| compound | symmetry | theory | formation energy [eV/atom] |
|---|---|---|---|
| LaBMnO5 | #144 | PBE+U | -2.77 |
| Al4N3P | #187 | PBE+D3(BJ) | -0.09 |
| LiCaAgAl | #216 | PET-OMAD-S (machine-learned potential) | -0.16 |
| HfMnPb2Si2 | #12 | GGA-PBEsol | 0.19 |